First-principles data

At the GGA-PBEsol level, Cs6Te2SeS (#143) shows a calculated band gap of 1.35 eV.
According to GGA-PBEsol, InGaScAsS3 (Cm) has a calculated band gap of 0.68 eV.
At the LDA level, Y2CN2O2 (P-3m1) (on the lattice of Lu2CN2O2) shows a calculated band gap of 3.81 eV.
At the HSE06 level, Sc3AlO (Pmmm) (on the lattice of Sc3InO) shows a calculated band gap of 0.00 eV.
At the AM05 level, Mg6Tl2N (#225) shows a calculated band gap of 0.00 eV.
According to HSE06, CdGaAsTe (#160) has a calculated band gap of 0.00 eV.
At the TPSS level, ThGeSe (I4/mmm) shows a calculated band gap of 0.00 eV.
According to HSE06, Ca4GeS5 (#79) (pressurized to 2 GPa) has a calculated band gap of 2.74 eV.
According to HSE06, Ti2IrRhSb2 (#115) has a calculated band gap of 1.64 eV.
At the r2SCAN+SOC level, Zr2Ti2AsSb (#107) shows a calculated band gap of 0.00 eV.
According to GGA-PBEsol, BaCaAg2As2 (C2/m) has a calculated band gap of 0.00 eV.
At the HISS level, RuPd2NiGe2 (#115) (+1.5% uniaxial deformation along [001]) shows a calculated band gap of 0.00 eV.
In the lab, CdSe0.4Te0.6 (alloy) shows a band gap of 1.32 eV (minimum of gap versus composition). According to Hartree-Fock, Cd5Se2Te3 (#160) has a calculated band gap of 6.42 eV.
According to PBEsol+DMFT, Pb2TiS3Se3 (#156) has a calculated band gap of 0.00 eV.
According to HISS, NiAs-type ScTe (ε_biax = +2% in the (11-20) plane, all other strains zero) has a calculated band gap of 0.00 eV.
According to DD-r2SCANH, KNaC2N2 (#15) has a calculated band gap of 9.38 eV.